Simulation summary

In3S4 (Fd-3m) / r²SCAN / ε″ (interband, 0.5 eV) 4.2 / ε″ (interband, 0.75 eV) 4.8 / ε″ (interband, 1 eV) 0.06 / ε″ (interband, 1.25 eV) 0.00 / ε″ (interband, 1.5 eV) 0.25 / ε″ (interband, 2 eV) 0.04
ZrGe3 (No. 63) / r²SCAN / ε″ (interband, 3 eV) 21 / ε″ (interband, 5 eV) 13
ZrPdIn (No. 189) / r²SCAN / ε″ (interband, 0.5 eV) 18 / ε″ (interband, 0.75 eV) 34 / ε″ (interband, 1 eV) 28 / ε″ (interband, 1.25 eV) 26 / ε″ (interband, 1.5 eV) 28 / ε″ (interband, 2 eV) 30
BaPd2Cu3 (P6/mmm) / r²SCAN / ε″ (interband, 3 eV) 11 / ε″ (interband, 5 eV) 4.4
Fe7Co (No. 71) / r²SCAN / ε″ (interband, 0.5 eV) 21 / ε″ (interband, 0.75 eV) 17 / ε″ (interband, 1 eV) 20 / ε″ (interband, 1.25 eV) 21 / ε″ (interband, 1.5 eV) 21 / ε″ (interband, 2 eV) 18
Pd3CrS4 (No. 215) / r²SCAN / ε″ (interband, 3 eV) 8.5 / ε″ (interband, 5 eV) 2.0
Sc6SbAs2Te3 (No. 12) / r²SCAN / ε″ (interband, 3 eV) 9.1 / ε″ (interband, 5 eV) 8.8
SrCu2AlSi (No. 44) / r²SCAN / ε″ (interband, 3 eV) 11 / ε″ (interband, 5 eV) 6.2
Hf2SnC MAX phase (P63/mmc) / r²SCAN / ε″ (interband, 3 eV) 16 / ε″ (interband, 5 eV) 12
Y3In2Al (No. 123) / r²SCAN / ε″ (interband, 0.5 eV) 16 / ε″ (interband, 0.75 eV) 18 / ε″ (interband, 1 eV) 34 / ε″ (interband, 1.25 eV) 38 / ε″ (interband, 1.5 eV) 37 / ε″ (interband, 2 eV) 26
NbPd2Ag (No. 123) / r²SCAN / ε″ (interband, 0.5 eV) 79 / ε″ (interband, 0.75 eV) 44 / ε″ (interband, 1 eV) 30 / ε″ (interband, 1.25 eV) 29 / ε″ (interband, 1.5 eV) 27 / ε″ (interband, 2 eV) 17
Y2Pt9Bi (No. 123) / r²SCAN / ε″ (interband, 0.5 eV) 34 / ε″ (interband, 0.75 eV) 45 / ε″ (interband, 1 eV) 35 / ε″ (interband, 1.25 eV) 31 / ε″ (interband, 1.5 eV) 28 / ε″ (interband, 2 eV) 26